Simulation summary

r2SCAN+rVV10 predicts that a (111)-cut slab of r-phase (R3) HfO<sub>2</sub> with 5 cationic layers and vacuum on both sides (indexed on a 5.1 × 5.1 × 5.1 Å cell, with 2 × (O replaced by 2 F) on each face per 44 Å² cell, faces named by its polarization as cut) (remark: not checked against measurements; the film left that phase as it relaxed, and what it became depends on the search) has an ECoN in cation layer 1 (numbered from the positive face of the polarization) of 5.7, an ECoN in cation layer 2 (numbered from the positive face of the polarization) of 6.0, an ECoN in cation layer 3 (numbered from the positive face of the polarization) of 6.2, an ECoN in cation layer 4 (numbered from the positive face of the polarization) of 6.0 and an ECoN in cation layer 5 (numbered from the positive face of the polarization) of 5.7.

DFT-r2SCAN gives an O atom (bonded to 2 In and 2 Ga at 1.92 to 2.30 Å) in amorphous multicomponent oxide with In, Ga and Zn cations in a mole ratio of 3:2:1 (defect-free, melt-quenched sample 5) (remark: such values missed their lab check; a learned potential made the glass) a ¹⁷O quadrupole coupling constant (C_Q) of -1.44 MHz and an EFG asymmetry parameter η of 0.74.

DFT-r2SCAN predicts that NbAl<sub>3</sub> (niobium trialuminide) [I4/mmm] (D022 structure, shear on the (001) plane in the [010] direction, remaining stresses relaxed to zero) (remark: past the first instability in r2SCAN) has a shear component of the Cauchy stress at an imposed shear strain of 24.5% of 20.2 GPa, a shear component of the Cauchy stress at an imposed shear strain of 28% of 21.0 GPa, a shear component of the Cauchy stress at an imposed shear strain of 31.5% of 21.3 GPa, a shear component of the Cauchy stress at an imposed shear strain of 35% of 21.0 GPa and a shear component of the Cauchy stress at an imposed shear strain of 38.5% of 19.9 GPa.

DFT-r2SCAN gives an O atom (bonded to 2 Ga and 1 Zn; 2.53 Å from the defect) at interstitial H (charge +1; as a hydroxyl; nearest metals Zn at 2.3 Å, Ga at 2.4 Å, Zn at 2.8 Å, Ga at 3.0 Å and Ga at 3.1 Å) in amorphous gallium-zinc oxide (2:1 Ga:Zn) (remark: such values missed their lab check; a learned potential made the glass) a ¹⁷O quadrupole coupling constant (C_Q) of 6.27 MHz and an EFG asymmetry parameter η of 0.15.

PBEsol ΔSCF on r2SCAN+rVV10 geometries predicts that a Si atom (in Cl3Si; bonded to 3 Cl, and to 3 Pd of the surface) of reacted SiCl4 (split into Cl3Si (on Pd) and Cl (on Pd)) on clean (111) surface of palladium (areal coverage of 0.95 per square nanometer) (remark: not checked against measurements; other products may be lower) has a work-function-corrected Si 2p3/2 binding energy shift vs. Si with 4 bonded Cl neighbours in SiCl<sub>4</sub> vapour (Φ of the adsorbate-free surface added) of -3.54 eV.

ωB97M-V/SMD//B3LYP-D4 predicts that the aqueous cleavage of the Si-O bond of Si(OH)3-OSO2OH (a cluster model of SiO2 in sulfuric acid) by OH⁻ with N(CH3)4⁺ (associative mechanism, 3 additional explicit waters, preformed etchant complex at 1 mol/L) (remark: this method missed its lab check; rough, as its top isn't a saddle) has an in vacuo electronic energy contribution to the free energy of activation at 25 °C of 144.4 kJ mol⁻¹, a continuum solvation contribution to ΔG‡ at 25 °C of -115.9 kJ mol⁻¹, a contribution of the zero-point energy change to the free energy of activation at 25 °C of 6.4 kJ mol⁻¹, a thermal enthalpy contribution to the Gibbs free energy of activation at 25 °C of -8.0 kJ mol⁻¹ and a -TΔS term in the Gibbs free energy barrier at 25 °C of 16.0 kJ mol⁻¹.

PBEsol ΔSCF on r2SCAN+rVV10 geometries predicts that a C atom (in C5H7O2; bonded to 3 H and C; one of 2 alike) of reacted acetylacetone (enol) (split into C5H7O2 (on Zr) and H (on O)) on hydroxylated monoclinic ZrO2(-111), with 4.5 bridging OH per nm² (coverage 0.75 per nm²) (remark: not checked against measurements; other products may be lower) has a core-level shift of C 1s with respect to the C bonded to 3 H and C in gaseous acetylacetone, averaged over 2 such atoms of -1.26 eV.

r2SCAN+rVV10 gives the band of the C-H stretch of CH2 bonded to C and N (the lower in wavenumber of 2 such; one mode per cell) at the reacting site before the step O-Hf(NEtMe)(OH)2* + H2O → O-Hf(OH)3* + HNEtMe (earlier: Hf(NEtMe)4 binds at O-H and loses NEtMe as HNEtMe, then H2O replaces the grafted group's NEtMe with OH, releasing HNEtMe (twice)) on α-cristobalite SiO2(101) with 4.9 single silanols per nm² (1.6 nm² cell) an average bond length for the stretching mode of 1.101 Å and a Cartesian interatomic force constant along the bond of 27.3 eV/Å².

DFT-HSE06 gives V_O near the interface of orthorhombic HfO<sub>2</sub> with its (100) face on amorphous SiO<sub>2</sub> (at a depth of 0.4 Å inside the orthorhombic HfO<sub>2</sub>, measured from interface 2, with 2 Hf nearest neighbours) (remark: one site in one model; a metastable level; this method missed its lab check) a Fermi level above the amorphous SiO<sub>2</sub> VBM at which charge states +1 and 0 have equal formation energy of 5.00 eV, a (+1/0) charge transition level below the CBM of amorphous SiO<sub>2</sub> of 2.47 eV, a trap level E<sub>t</sub>(0/-1) referenced to E<sub>V</sub> of orthorhombic HfO<sub>2</sub> of 5.42 eV, a depth of the (0/-1) trap level below the conduction band edge of orthorhombic HfO<sub>2</sub> of 0.61 eV, a Fermi level above the amorphous SiO<sub>2</sub> VBM at which charge states 0 and -1 have equal formation energy of 5.84 eV and a (0/-1) charge transition level below the CBM of amorphous SiO<sub>2</sub> of 1.63 eV.

PBE0-D3(BJ)/SMD//B3LYP-D4 with 12 explicit outer waters gives [GeF(H<sub>2</sub>O)<sub>2</sub>]⁺(aq) = [GeF(OH)(H<sub>2</sub>O)](aq) + H⁺(aq) (remark: the same calculation in ωB97M-V/SMD missed its lab check; the method's mean absolute error on like measurements is 2.2 log units) a −log₁₀ K<sub>a</sub> (T = 25 °C) of 0.0.

DFT-HSE06 gives interstitial O near the interface of SiO2 on Si0.5Ge0.5(001) strained to Si (3.7 Å into the amorphous SiO2 from interface 2, bonded to 1 O + 1 Si at charge 0, bonded to 2 Si at charge -2, Fermi level at the VBM of Si0.5Ge0.5, against O2 molecules) (remark: one site in one model; not checked against measurements) a formation energy for a defect charge of 0 of 1.51 eV.

DFT-r2SCAN gives a Ga atom (bonded to 5 O; 3.88 Å from the defect) at interstitial H (charge -1; as H on metal; nearest metals Ga at 1.6 Å, Ga at 1.6 Å, Ga at 2.9 Å, Ga at 3.0 Å and Ga at 3.3 Å) in amorphous Ga-Zn oxide (Ga:Zn = 5:1) (remark: not checked against measurements; a learned potential made the glass; usually not the lowest form at this charge; without the cell's charged background, about 0.2 eV higher per unit of positive charge; with the core hole its sign may differ) an initial-state gallium 1s core-electron binding energy minus its mean value in the film without defects of -0.12 eV and an initial-state gallium 1s core-electron binding energy minus that of the same atom without the defect of 0.13 eV.

PBEsol+SOC + Landauer transport gives the B impurity in a Σ13 [-111](431) symmetric tilt boundary of BCC W (interstitial impurity, 0.98 impurity atoms per nm²) (remark: the same calculation in r2SCAN missed its lab check on pure metals' clean boundaries; the functionals differ widely on the added resistance; may not be converged) a change in specific resistance relative to the clean grain boundary of -0.010 fΩ m², an AR of 1.54 fΩ m², a ⟨R⟩, average electron reflection probability of 54.1 % and a G/A (Landauer) of 0.3523 ×10¹⁵ S/m².

DD-r2SCAN predicts that Sc on Ce's site in ceria (CeO2) [Fm-3m] (net spin 3 μB at charge +2 and 2 μB at charge +1) (remark: the same atoms are lower as another defect; the host itself traps this carrier about as well) has a trap level E<sub>t</sub> − E<sub>v</sub> (2+/1+) of 0.72 eV and a trap depth E<sub>c</sub> − E<sub>t</sub> (2+/1+) of 2.88 eV.

DFT-HSE06 predicts that technetium at the silicon position in β-silicon nitride (net magnetization 3 μB (q = -4), 2 μB (q = -5)) (remark: one charge is never the lowest (negative U); an unsure charge correction; such barriers missed their lab check, and real ones can be far lower) has a classical activation energy for electron capture at charge -4, from the CC diagram of 0.11 eV and an activation barrier for capture of an electron at charge -4, Marcus model of 0.12 eV.

DFT-PBEsol predicts that manganese on Sc sites in the Al<sub>3</sub>Sc(111) / N-terminated TiN(111) coincidence interface (1 solute per 0.87 nm², 1:4 surface unit cell match, twist angle 0°, TiN strain -3.4% and -3.4%) (remark: the same calculation in r2SCAN missed its lab check; an idealized interface, with no sites tried inside the TiN; the conductor would break within itself first) has a Rice-Wang ΔW<sub>sep</sub> per solute, solute retained on the cleaved Al<sub>3</sub>Sc surface (< 0 embrittling) of -0.38 eV.

ωB97M-V/SMD//B3LYP-D4 gives the first transition state in the aqueous cleavage of the Si-O bond of SiF-O at a corner of the cube Si8O12, whose other corners bear H (a cluster model of SiO2) by OH⁻ (3 further explicit waters, etchant at 1 mol/L, associative path; at this point: Si-O forms) a Si-O Wiberg bond order (bond to the leaving group) of 0.73, a partial charge on the central Si from IAO population analysis of 1.99 e, an IAO charge on the leaving O of -1.00 e and a Si-O Wiberg bond order (forming bond) of 0.11.

RPBE//r2SCAN+rVV10 predicts that the reaction O-SnCl3* + H2O → O-SnCl2(OH)* + HCl (co-reactant's ligand exchange; following O-H* + SnCl4 → O-SnCl3* + HCl; the grafted Sn is bonded to one O and two OH of the surface) on OH-terminated β-Ga<sub>2</sub>O<sub>3</sub>(010) with 5.8 terminal OH/nm² plus 5.8 bridging OH/nm² (slab model with a 1.37 nm² lateral cell) (remark: r2SCAN+rVV10 missed its lab check on barriers; a higher saddle may lie on the way; the barrier may be largely the molecule's release from another site; the saddle covers only part of the step) has an energy barrier measured from the adsorbed state of 0.70 eV, an apparent activation energy (TS relative to the separated reactants) of 0.61 eV and an overall energy barrier including desorption (largest rise from any state to a later one) of 0.70 eV.

harmonic transition-state theory on RPBE//rev-vdW-DF2 predicts that CH<sub>3</sub>OH(ads) → CH<sub>3</sub>O(ads) + H(ads) on Ru(10-15) with 0.6 nm⁻² of preadsorbed para-cymene (1.69 nm² cell, cymene: p-cymene) (remark: the search may have missed a lower arrangement of the layer; any barrier to entering the layer is left out) has a log10(reaction probability per collision from the gas) at 300 °C, site blocking by the layer ignored of -6.0.

r2SCAN+rVV10//rev-vdW-DF2 predicts that the reaction Mo((CH3)3CN)2Cl2* + Si* → Mo((CH3)3CN)2Cl* + SiCl* on Mo(110) precovered with 11.4 Si per nm² (slab area 1.75 × 10⁻¹⁴ cm² per cell) (remark: the same calculation in rev-vdW-DF2 missed its lab check on clean surfaces' barriers; the surface itself rearranges; an adsorbed state may be short-lived) has a transition-state energy relative to the separately adsorbed reactants of 0.62 eV.

HSE06 (relaxed in HSE06) + transition-state theory with r2SCAN prefactors predicts that hydrogen interstitial (H_i) in a-In-W-Zn-O with In:W:Zn = 3:1:2 (remark: a learned potential made the glass; the activation energy is too high, to judge by measurements on In-Ga-Zn oxides) has a standard deviation across samples of the Arrhenius activation energy of defect diffusion, charge state +1, 100 to 400 °C of 0.17 eV.

RPBE on r2SCAN geometries gives Al on Si's site in TiSi2 [Cmcm] (the lowest of the inequivalent sites, rich limits set by the pure elements or spontaneous vacancies, ignoring other compounds) (remark: not checked against measurements) a solution energy of Al under Ti-rich conditions, relative to bulk Al of -0.78 eV and a solution energy of Al under Si-rich conditions, relative to bulk Al of -0.09 eV.

DFT-HSE06 predicts that Sb on Al's site in Ga7AlAs8 [F-43m] (an ordered alloy) (remark: spin-orbit coupling matters here, and is left out) has a trap level E<sub>t</sub> − E<sub>v</sub> (2+/1+) of 0.86 eV, a trap depth E<sub>c</sub> − E<sub>t</sub> (2+/1+) of 0.62 eV, a trap level E<sub>t</sub> − E<sub>v</sub> (1+/0) of 1.26 eV and a trap depth E<sub>c</sub> − E<sub>t</sub> (1+/0) of 0.23 eV.

rev-vdW-DF2 predicts that a single W adatom on bare CoSi2(111), ending in a Si-Co-Si trilayer (remark: the same calculation in r2SCAN+rVV10 missed its lab check on metal adatoms) has an atomic adsorption energy with respect to the isolated atom (negative means binding) of -7.817 eV.